First-principles data

| formula | symmetry | system | method | remark | result |
|---|---|---|---|---|---|
| zinc-blende GaAs | F-43m | C on Ga's site, charge +1 | r2SCAN | - | carbon–arsenic distance for the 4 closest arsenic neighbors 2.11 angstrom; harmonic carbon–arsenic stretch constant for the 4 closest arsenic atoms 3.9 eV/Å² |
| cleavage of hydrogen from surface-bound RuO(OH), with RuO₂ and H both staying adsorbed, on RuAl(100) terminated by aluminum | - | - | optB88-vdW//rev-vdW-DF2 | this method puts whole depositions too far uphill | reaction energy for separately adsorbed reactants and products -0.02 eV |